Calculated properties

crystal; space group; system; theory; remark; result
amorphous HfO2 capacitor with Ti3AlC(001) electrodes; -; "O atom (bonded to 3 Hf at 2.06 to 2.07 Å; 2.4 Å from the defect's centre; 3.9 Å into the amorphous HfO2 from the electrode's outer plane) at an O vacancy (1.8 Å into the amorphous HfO2 from the electrode's outer plane) in a stack"; r2SCAN ΔSCF; "atoms' shifts narrowly missed their lab check; one small model of the interface; the stack's own moments are left out; the shift's zero is unsure by a few tenths of an eV"; O 1s core-level shift (CLS) referenced to the average binding energy 3 to 5.5 Å from the metal in amorphous HfO2 with the defect absent -0.54 eV
amorphous Si3N4 slab terminated by NH2 (4.3 nm⁻²) and NH (4.3 nm⁻²); -; O atom (bonded to N and Si of the surface) of adsorbed atomic O, θ = 0.86 nm⁻²; r2SCAN ΔSCF on r2SCAN+rVV10 geometries; "not checked against measurements; one small patch, and a learned potential made the glass; the surface is metastable, as it has a lower form; a bond of the surface opens; less sure, as electrons probably drifted into a level that the hole pulls down"; "ΔEB(O 1s) relative to O bound to 2 H in H2O(g) -4.04 eV; screening contribution to the O 1s binding energy shift with respect to O bound to 2 H atoms in gaseous H2O -3.45 eV"
TiN(001)/a-SiO2/TiN(001) (+1.7 O/nm²); -; "O atom (bonded to 2 Si at 1.62 to 1.71 Å with an angle of 96°; 2.5 Å from the defect's centre; 3.8 Å into the amorphous SiO2 from the electrode's outer plane) at interstitial H (2.0 Å into the amorphous SiO2 from the electrode's outer plane) in a stack"; LAK ΔSCF on r2SCAN geometries; "atoms' shifts narrowly missed their lab check; one small model of the interface; the shift's zero is unsure by a few tenths of an eV"; O 1s core-level shift (CLS) referenced to the average binding energy 3 to 5.5 Å from the metal in amorphous SiO2 with the defect absent -1.27 eV
hydroxylated monoclinic HfO2 (-111) facet with 2.3 terminal OH and 2.3 μ-OH groups per nm²; -; "O atom (in C9H24HfN3O3; bonded to O and C, and to Hf of the surface) of the adsorbed product of the step O-Hf(NEtMe)3* + O3 → O-Hf(NEtMe)2(NMeCHMe-OOOH)* (earlier: Hf(NEtMe)4 binds at O-H and loses NEtMe as HNEtMe), θ = 0.76 nm⁻²"; HSE06 ΔSCF on r2SCAN+rVV10 geometries; "not checked against measurements; the product may have lower forms; less sure, as electrons probably drifted into a level that the hole pulls down"; ΔEB(O 1s) relative to O-bound O in O3 gas -3.15 eV
Al2O3 (amorphous) on (11-20) ZnO; -; "O atom (bonded to 4 Al at 1.78 to 2.13 Å; 3.1 Å into the amorphous Al2O3 from the interface) in a stack"; HSE06 ΔSCF; "atoms' shifts narrowly missed their lab check; one small model of the interface; includes this model's interface dipole"; O 1s binding energy shift relative to the average inside the ZnO layer -0.03 eV
am-SiO2 with a surface OH concentration of 4.1 per nm²; -; "O atom (in a molecule with no bond to the surface; bonded to C; accepting an H bond from O) of intact adsorbed EtCOOH, θ = 0.69 nm⁻²"; PBEsol ΔSCF on r2SCAN+rVV10 geometries; "not checked against measurements; one small patch, and a learned potential made the glass; the surface is metastable, as it has a lower form"; core-level O 1s binding-energy shift (relative to O bonded to C in gaseous EtCOOH) -0.42 eV
amorphous In-Ga-Zn oxide (In:Ga:Zn = 1:3:6); -; "O atom (neighbours Ga at 1.90 Å (which has 3 O), Ga at 1.90 Å (4 O), Zn at 2.01 Å (4 O); 2.37 Å from the defect) at an O vacancy (charge 0; the missing O was bonded to 1 Ga and 3 Zn; nearest metals Zn at 2.1 Å, Zn at 2.1 Å, Zn at 2.5 Å, Ga at 2.6 Å and Ga at 3.1 Å)"; LAK ΔSCF on r2SCAN geometries; "not checked against measurements; a learned potential made the glass"; O 1s core-level shift (CLS) from the mean O binding energy in the pristine film 0.46 eV
clean Co(0001); -; "O atom (in ClMoO2; bonded to Mo) of reacted MoO2Cl2 (split into ClMoO2 (on Co) and Cl (on Co)), θ = 1.19 nm⁻²"; RPBE ΔSCF on r2SCAN+rVV10 geometries; "not checked against measurements; other products may be lower"; ΔBE(O 1s) vs. O bonded to Mo in MoO2Cl2(g) (adsorbate-free surface work function Φ added) -3.64 eV
amorphous In-Ga-Zn oxide (In:Ga:Zn = 1:3:2); -; "O atom (neighbours Ga at 1.83 Å (which has 4 O), Ga at 1.85 Å (4 O), Zn at 1.94 Å (5 O); 2.35 Å from the defect) at interstitial H (charge -1; as H on metal; nearest metals Zn at 1.6 Å, In at 2.1 Å, Ga at 2.4 Å, Ga at 3.1 Å and Ga at 3.2 Å)"; HSE06 ΔSCF on r2SCAN geometries; "not checked against measurements; a learned potential made the glass; usually not the lowest form at this charge; includes a lasting rearrangement of the glass; without the cell's charged background, about 0.2 eV higher per unit of positive charge"; O 1s core-level shift (CLS) from the mean O binding energy in the pristine film -0.29 eV
m-phase HfO2(001) on an amorphous SiO2 layer; -; "O atom (bonded to 1 Si at 1.65 Å and 2 Hf at 2.11 to 2.44 Å; 1.5 Å from the defect's centre; 0.3 Å into the monoclinic HfO2 from the interface) at an O vacancy (charge +2; 1.8 Å into the monoclinic HfO2 from the interface) in a stack"; r2SCAN ΔSCF on HSE06 geometries; "atoms' shifts narrowly missed their lab check; one small model of the interface; atoms move off their sites"; O 1s core-level shift relative to the same atom in the defect-free structure 1.77 eV
clean Cu(111); -; O atom (bonded to N) of intact adsorbed NO, θ = 1.14 nm⁻²; PBEsol ΔSCF on r2SCAN+rVV10 geometries; not checked against measurements; O 1s binding energy shift relative to O bonded to 2 H in gas-phase H2O, with the work function of the adsorbate-free surface added -4.24 eV
amorphous ZrO2/amorphous Al2O3 heterostructure; -; "O atom (bonded to 3 Al at 1.80 to 1.94 Å; 2.4 Å from the defect's centre; 2.7 Å into the amorphous Al2O3 from the interface) at an O vacancy (charge 0; 3.1 Å into the amorphous Al2O3 from the interface) in a stack"; r2SCAN ΔSCF on HSE06 geometries; "atoms' shifts narrowly missed their lab check; one small model of the interface; includes a wider rearrangement of the stack; includes this model's interface dipole"; O 1s core-electron binding energy shift (ΔCEBE), zeroed at the interior average of the amorphous ZrO2 film without the defect 0.53 eV
α-Al2O3; R-3c; Si on Al's site, charge -1, atom: O with 1 Si at 1.72 Å and 3 Al at 1.94 to 2.06 Å, 1.7 Å from the defect; PBEsol ΔSCF on r2SCAN geometries; such values missed their lab check; binding-energy shift of the O 1s photoemission peak from its position in the defect-free material 0.19 eV
amorphous Y2O3 on amorphous SiO2; -; "O atom (bonded to 1 Si at 1.62 Å and 2 Y at 2.24 to 2.64 Å; 1.0 Å into the amorphous Y2O3 from the interface) in a stack"; PBEsol ΔSCF on HSE06 geometries; "atoms' shifts narrowly missed their lab check; one small model of the interface"; "O 1s core-electron binding energy shift (ΔCEBE), with the a-Y2O3 interior average set to zero 0.92 eV; initial-state ΔBE(O 1s) vs. mean line in the a-Y2O3 interior 0.25 eV; total minus initial-state O 1s core-level shift (both relative to the mean line inside the amorphous Y2O3) 0.67 eV"
Mo(110)-(2×1) with 0.5 ML of O in threefold hollow sites; -; O atom (bonded to 2 H, and to Mo of the surface) of intact adsorbed H2O, θ = 0.89 nm⁻²; PBEsol ΔSCF on r2SCAN+rVV10 geometries; not checked against measurements; O 1s binding energy shift relative to O bonded to 2 H in gas-phase H2O, with the work function of the adsorbate-free surface added -0.94 eV
amorphous Ga-Zn oxide (Ga:Zn = 5:1); -; "O atom (of a hydroxyl; neighbours Ga at 1.86 Å (which has 4 O), Ga at 1.90 Å (5 O); H at 0.983 Å; 0.98 Å from the defect) at interstitial H (charge +1; as a hydroxyl; nearest metals Ga at 2.4 Å, Ga at 2.6 Å, Ga at 2.6 Å, Ga at 2.8 Å and Ga at 3.4 Å)"; r2SCAN ΔSCF; "a learned potential made the glass; includes a lasting rearrangement of the glass; without the cell's charged background, about 0.2 eV higher per unit of positive charge"; O 1s core-level shift (CLS) from the mean O binding energy in the pristine film 1.34 eV